Simulation summary

1. reaction in water of the HF<sub>2</sub>⁻ anion with the silicon nitride model compound Si(OH)<sub>3</sub>-N(SiH<sub>3</sub>)<sub>2</sub> to break the Si–N bond, explicit solvation by 3 further H2O, 1 mol dm⁻³ etchant, by an associative mechanism: DLPNO-CCSD(T)/CBS//B3LYP-D4 plus ωB97M-V/SMD solvation (remark: this method missed its lab check) Gibbs free energy of the reactant complex relative to the separated reactants at 25 °C 13.9 kJ mol⁻¹, first transition-state free energy referenced to the reactants at infinite separation (silicon–fluorine bond formation, 25 °C) 58.3 kJ mol⁻¹, G<sub>rel</sub> of the 1st intermediate (adduct, T = 25 °C, referenced to separated reactants) 30.8 kJ mol⁻¹, G(TS2) − G(separated reactants) for H transfer at 25 °C 75.5 kJ mol⁻¹, Gibbs free energy of the second intermediate (adduct) relative to the separated reactants at 25 °C 24.5 kJ mol⁻¹, G(TS3, Si-N breaking) − ΣG(isolated reactants) at 25 °C 26.5 kJ mol⁻¹
2. attack of aqueous OH⁻ on the SiGe cluster model SiH(GeH<sub>3</sub>)<sub>2</sub>-SiH<sub>3</sub> with cleavage of the Si–Si bond, explicit solvation by 3 further H2O, 1 mol dm⁻³ etchant, by an associative mechanism: r2SCAN-D4/SMD//B3LYP-D4 (remark: this method missed its lab check) Gibbs free energy of the reactant complex relative to the separated reactants at 25 °C 30.6 kJ mol⁻¹, first transition-state free energy referenced to the reactants at infinite separation (silicon–oxygen bond formation, 25 °C) 52.8 kJ mol⁻¹, G<sub>rel</sub> of the 1st intermediate (adduct, T = 25 °C, referenced to separated reactants) 30.8 kJ mol⁻¹, ΔG(separated reactants → TS2) for Si–Si bond cleavage at 25 °C 67.6 kJ mol⁻¹, G(INT2) − G(separated reactants) at 25 °C (bond broken, new group on the center) 47.1 kJ mol⁻¹, free energy of the product complex with respect to the isolated reactants at 25 °C -50.4 kJ mol⁻¹
3. rupture of the silicon–oxygen bond of the low-k organosilicate model compound Si(OSiH<sub>3</sub>)(CH<sub>3</sub>)<sub>2</sub>-OSiH<sub>3</sub> by H<sub>3</sub>PO<sub>4</sub> in an aqueous medium, extra explicit H2O: 3, etchant: 1 mol/L, pathway: direct, no adduct: r2SCAN-D4/SMD//B3LYP-D4 (remark: this method missed its lab check) Gibbs free energy of the reactant complex relative to the separated reactants at 25 °C 25.6 kJ mol⁻¹, free energy of activation (ΔG‡) measured from the separate reactants for replacing one Si-O bond by a new Si-O bond with 4 hydrogen transfers at 25 °C 91.7 kJ mol⁻¹, free energy of the product complex with respect to the isolated reactants at 25 °C 15.1 kJ mol⁻¹
4. H<sub>3</sub>O⁺-assisted cleavage of the Si–O bond by HF in water for the Si(OSiH<sub>3</sub>)<sub>3</sub>-OSiH<sub>3</sub> cluster model of SiO<sub>2</sub>, explicit solvation by 3 extra waters, 1 molar etchant in preassociated form, associative channel: r2SCAN-D4/SMD//B3LYP-D4 (remark: this method missed its lab check) Gibbs free energy of the reactant complex relative to the separated reactants at 25 °C 38.2 kJ mol⁻¹, relative Gibbs free energy of TS1 (Si-F bond forming and 2 H transfers, 25 °C, separated reactants set to zero) 73.2 kJ mol⁻¹, G<sub>rel</sub> of the 1st intermediate (adduct, T = 25 °C, referenced to separated reactants) 70.5 kJ mol⁻¹, Gibbs free energy of the second intermediate (adduct) relative to the separated reactants at 25 °C 63.0 kJ mol⁻¹, free energy of the product complex with respect to the isolated reactants at 25 °C 32.6 kJ mol⁻¹
5. the aqueous cleavage of the Ga-N bond of [Ga(OH)3-NH2]⁻ (a cluster model of GaN in an alkali) by HF with H3O⁺, 3 further explicit waters, etchant at 1 mol/L, its parts already together, a path on which the metal first binds the new group: ωB97M-V/C-PCM//B3LYP-D4 (remark: this method missed its lab check; includes the metal's uptake of water; the metal may hold too few waters) Gibbs free energy of the reactant complex relative to the separated reactants at 25 °C -140.9 kJ mol⁻¹, first transition-state free energy referenced to the reactants at infinite separation (gallium–fluorine bond formation, 25 °C) -124.4 kJ mol⁻¹, relative Gibbs energy ΔG of the intermediate (bond uncleaved, incoming non-water group bound to the metal, 25 °C, separated reactants as zero) -163.7 kJ mol⁻¹, Gibbs free energy change ΔG on going from the separated reactants to the second TS (Ga–N scission) at 25 °C -131.8 kJ mol⁻¹, free energy of the product complex with respect to the isolated reactants at 25 °C -172.2 kJ mol⁻¹
6. aqueous cleavage of the Si-H bond of Si-H on the dimer of a nine-atom cage cut from Si(100) and capped with H (a cluster model of silicon) by OH⁻, explicit solvation by 3 further H2O, 1 mol dm⁻³ etchant, by an associative mechanism: LC-ωPBE-D3(BJ)/SMD//B3LYP-D4 (remark: this method missed its lab check) Gibbs free energy of the reactant complex relative to the separated reactants at 25 °C 30.1 kJ mol⁻¹, first transition-state free energy referenced to the reactants at infinite separation (silicon–oxygen bond formation, 25 °C) 59.0 kJ mol⁻¹, G<sub>rel</sub> of the 1st intermediate (adduct, T = 25 °C, referenced to separated reactants) 44.6 kJ mol⁻¹, Gibbs free energy change ΔG on going from the separated reactants to the second TS (Si–H scission) at 25 °C 81.8 kJ mol⁻¹, G(INT2) − G(separated reactants) at 25 °C (bond broken, new group on the center) 66.7 kJ mol⁻¹, free energy of the product complex with respect to the isolated reactants at 25 °C -53.2 kJ mol⁻¹
7. the aqueous cleavage of the Al-N bond of Al(OH)2(H2O)-NHAl(OH)2(H2O) (a cluster model of AlN) by H2SO4, 3 further explicit waters, etchant at 1 mol/L, its parts already together, a path on which the metal first binds the new group: r2SCAN-D4/SMD//B3LYP-D4 (remark: this method missed its lab check; includes the metal's uptake of water; the metal may hold too few waters; forms with a further bridge, which can be much lower, were left out) Gibbs free energy of the reactant complex relative to the separated reactants at 25 °C -39.2 kJ mol⁻¹, free energy of TS1 (Al–O formation with H transfer) relative to the isolated reactants at 25 °C -34.3 kJ mol⁻¹, relative Gibbs energy ΔG of the intermediate (bond uncleaved, incoming non-water group bound to the metal, 25 °C, separated reactants as zero) -95.5 kJ mol⁻¹, Gibbs free energy change ΔG on going from the separated reactants to the second TS (Al–N scission) at 25 °C -7.9 kJ mol⁻¹, free energy of the product complex with respect to the isolated reactants at 25 °C -102.5 kJ mol⁻¹
8. aqueous cleavage of the Si-C bond of Si(OH)3-CH2Cl (a cluster model of a low-k film, as made or after a plasma) by acid hydrolysis with H3O⁺, extra explicit H2O: 3, etchant: 1 mol/L, pathway: direct, no adduct: r2SCAN-D4/SMD//B3LYP-D4 (remark: this method missed its lab check; probably too high, as the hydronium must stay beside the bond) Gibbs free energy of the reactant complex relative to the separated reactants at 25 °C 22.5 kJ mol⁻¹, Gibbs energy of the transition state relative to the separated reactants (Si-O forms, Si-C breaks and 2 H transfers, 25 °C) 179.1 kJ/mol, free energy of the product complex with respect to the isolated reactants at 25 °C -58.6 kJ mol⁻¹